Computed values

TaVWRu (P4mm); GGA-PBEsol; bulk modulus K 267 GPa